[PBEsol] Janus PtSSe, two-dimensional crystal, number of layers: 3 (remark: doubtful): vacuum work function = 4.44 eV